Calculated properties

Ba3Ta2O8 [R-3m] / DFT-HSE06 / volume per atom 17.6 A^3/atom
Ba2CaCrO6 [Fm-3m] / r2SCAN+U / volume per atom 13.8 A^3/atom
Li3VSe4 [I-42m] / r2SCAN+rVV10 / volume per atom 23.4 A^3/atom
Ti2CN [R-3m] / DFT-r2SCAN / volume per atom 9.8 A^3/atom
Al4Si3O12 [C2/c] / DFT-r2SCAN / volume per atom 9.2 A^3/atom
Sr4SiTeSe [I2_12_12_1] / r2SCAN+rVV10 / volume per atom 32.1 A^3/atom
Sr2SnGe3(PO4)6 [Cm] / DFT-PBEsol / volume per atom 12.2 A^3/atom
CsRbZn8Sb2Te6O32 [P2] / DFT-r2SCAN / volume per atom 13.2 A^3/atom